Simulation summary

Compound  Space group  System  Method  Remark  Result
H2InI5  P1, no. 1  -  MACE-MPA-0+D3(BJ) (machine-learned potential)  -  B_0 6 GPa
Cr2WRh9  P-3m1, no. 164  -  optB88-vdW  -  density of states N(E) averaged over approximately E_F ± 0.4 eV 0.959 states/eV per atom; spin polarisation in the vicinity of the Fermi level 32.49 %; maximum local spin moment 2.084 μ_B
GdSF  P4/nmm  -  DFT (r2SCAN)  without LO-TO splitting  highest-frequency Γ mode without LO–TO splitting 361 1/cm
Ta3WMo2  P4/mmm, no. 123  -  WC  -  density of states N(E) averaged over approximately E_F ± 0.2 eV 0.678 states/eV per atom
AlCl2I  C2/m, no. 12  same cell size and shape as GaCl2I  MACE-MPA-0+D3(BJ) (machine-learned potential)  without LO-TO splitting  highest-frequency Γ mode without LO–TO splitting 532 1/cm
ScHAt2  P63/mmc, no. 194  -  rVV10  -  B_0 31 GPa
Sr2RuGa  R3m, no. 160  +0.75% equibiaxial strain in (0001)  DFT (r2SCAN)  -  strain component in the direction normal to (0001) -0.440 %
CoBiTe  Pmn21, no. 31  -  mBEEF  -  ΔH_f -0.2 eV per atom
Mg4LaGa3  P4/mmm  -  DFT (LDA)  -  density of states N(E) averaged over approximately E_F ± 0.2 eV 0.367 states/eV per atom
MoVSe2Te2  P3m1, no. 156  -  HSE03  -  computed electronic band gap 0.0 eV
CsLiZnO2  I-4m2, no. 119  -  r2SCAN+D3(BJ)-ATM  -  volume 15 Å3/atom
FeV  Pm-3m  -  DFT (PBEsol)  without LO-TO splitting  highest-frequency Γ mode without LO–TO splitting 211 1/cm
MnAlTe  F-43m, no. 216  -  DFT (PBEsol)  not the ground state  magnetization M 1.2 Bohr magnetons per atom
Sb3AlN3P  P3m1, no. 156  -  SCAN+rVV10  -  volume 19 Å3/atom
Hg3Te2Cl2  I213, no. 199  -  rSCAN  -  ΔH_f -0.5 eV per atom
Rb2SnBrCl3I2  Fmm2, no. 42  -  DFT (PBEsol)  doubtful  ε_∞ (isotropic average) 3.642; static refractive index n(0) averaged over directions 1.909